First-principles data

r²SCAN predicts that an O vacancy (charge +1; the missing O was bonded to 2 In and 1 Ga; nearest metals Ga at 1.7 Å, In at 1.9 Å, In at 2.7 Å, Ga at 3.1 Å and Ga at 3.2 Å) in amorphous oxide of In and Ga in the atomic ratio 1:1 (remark: not checked against measurements; a learned potential made the glass; this form is never the stable one in HSE06) has a standard deviation of the whole ESR pattern from In, Ga and H hyperfine splittings of 145.0 mT, a standard deviation of the whole ESR pattern from In, Ga and H hyperfine splittings (without the nucleus that adds most) of 54.4 mT and a participation ratio of the spin (as a share of a cell of about 180 atoms) of 0.043.
HSE06 on r2SCAN geometries predicts that interstitial H (charge 0; as H on metal; nearest metals Zn at 1.8 Å, In at 2.2 Å, In at 3.0 Å, Zn at 3.1 Å and Zn at 3.3 Å) in low-density a-InGaZnO4 model with ρ = 5.53 g·cm⁻³ (remark: not checked against measurements; a learned potential made the glass; the structure isn't a minimum in HSE06; this form is never the stable one in HSE06) has a standard deviation of the whole ESR pattern from In, Ga and H hyperfine splittings of 26.1 mT, a standard deviation of the whole ESR pattern from In, Ga and H hyperfine splittings (without the nucleus that adds most) of 19.0 mT and a participation ratio of the spin (as a share of a cell of about 170 atoms) of 0.024.